Calculated properties

## hydroxylated α-cristobalite SiO₂(101) (single silanols, 4.9 OH/nm²), surface O atom (bonded to H and Si, and to Si of the adsorbate; donating an H bond to O; level with the adsorbate-free surface's top heavy atom) beside intact adsorbed SiF2, adsorbed at an areal density of 0.61/nm²
r2SCAN ΔSCF on r2SCAN+rVV10 geometries results
remark: its lab check passed, but had no case like this; at best metastable, as a reacted form is lower
core-level O 1s binding energy (from the vacuum level of the adsorbate-free surface, calibrated to one measured line): 539.54 eV
core-level O 1s binding-energy shift (relative to the substrate's own line): 1.57 eV
initial-state part of the O 1s shift (relative to the substrate's own line): 1.45 eV
final-state (screening) part of the O 1s shift (relative to the substrate's own line): 0.12 eV

## surface-hydroxylated m-HfO₂(-111) (2.3 OH_t and 2.3 OH_br per nm²), O atom (bonded to H and C, and to Hf of the surface; donating an H bond to O) of intact adsorbed acetylacetone (enol), adsorbed at an areal density of 0.76/nm²
PBEsol ΔSCF on r2SCAN+rVV10 geometries results
remark: its lab check passed, but had no case like this; at best metastable, as a reacted form is lower; a bond of the surface opens
core-level O 1s binding energy (from the vacuum level of the adsorbate-free surface, calibrated to one measured line): 537.43 eV
core-level O 1s binding-energy shift (relative to the substrate's own line): 2.09 eV

## hydroxylated α-Al₂O₃(0001) surface with 15.3 bridging OH groups per nm², surface O atom (bonded to H and Al, and to Ta of the adsorbate; donating 2 H bonds to O; 0.4 Å above the adsorbate-free surface's top heavy atom) beside intact adsorbed TaF5, adsorbed at an areal density of 0.73/nm²
r2SCAN ΔSCF on r2SCAN+rVV10 geometries results
remark: its lab check passed, but had no case like this; a bond of the surface opens
core-level O 1s binding energy (from the vacuum level of the adsorbate-free surface, calibrated to one measured line): 536.49 eV
core-level O 1s binding-energy shift (relative to the substrate's own line): 2.24 eV
initial-state part of the O 1s shift (relative to the substrate's own line): 2.00 eV
final-state (screening) part of the O 1s shift (relative to the substrate's own line): 0.24 eV

## clean (-111)-oriented monoclinic ZrO₂ surface, O atom (bonded to Mo) of intact adsorbed MoO2Cl2, adsorbed at an areal density of 0.75/nm²
HSE06 ΔSCF on r2SCAN+rVV10 geometries results
remark: its lab check passed, but had no case like this; at best metastable, as a reacted form is lower
core-level O 1s binding energy (from the vacuum level of the adsorbate-free surface, calibrated to one measured line): 536.03 eV
core-level O 1s binding-energy shift (relative to the substrate's own line): 0.85 eV